formula  space group  case  functional  result
calcium chromium oxide (Ca2Cr5O10)  P-1  -  r²SCAN+U  crystallographic density Dx 4.10 g/cc
Na2LiPt3  P63/mmc  -  PBE  crystallographic density Dx 9.91 g/cc; E_compound − E_competing phases -27 meV per atom; cohesive energy Ec 3.81 eV/atom; DOS at the Fermi level 0.26 per eV per atom
BaSn(SO4)2  P-3  no spin  PBE  volume per atom 17 A^3/atom
Mo3PoTe5  P31m  -  r²SCAN+D4  E_f -0.2 eV/atom
MgSiF6  Fm-3m  -  r2SCAN  volume per atom 12 A^3/atom
TiV2O7  C2  -  r2SCAN  calculated minimum direct band gap 2.53 eV
K2ZnPdF6  P4/mmm  -  r2SCAN  E_f -2.5 eV/atom
Hf2OsAl intermetallic  Fm-3m  -  r2SCAN  total magnetic moment per atom 0.0 Bohr magnetons per atom